Calculated properties

diamond-cubic Ge, Bi<sub>Ge</sub>–N<sub>Ge</sub> complex, at the measured lattice, charge 0, C3v symmetry by DFT-r2SCAN => average distance between the defect N and its 3 neighbouring Ge atoms in a supercell of 64 lattice sites sampled at a single k-point 1.964 Å, total spin moment m<sub>spin</sub> 0 μ_B